DFT results

Crystal; Symmetry; System; Functional; Remark; CQ(¹⁷O) [MHz]; net spin within the atom's Voronoi cell [electrons]
o-HfO2; Pca2_1; defect pair of Ti substituting for Hf and N substituting for O, charge 0, spin 1/2, on the O site with 3 Hf at a mean 2.10 Å, about C1 symmetry, nucleus: O with 3 Hf at 2.11 to 2.21 Å and 1 Ti at 2.28 Å, 2.68 Å from the atom with the most spin; r2SCAN on HSE06 geometries; "this charge is never the stable one; the electron may be partly the host's own"; -2.13; 0.039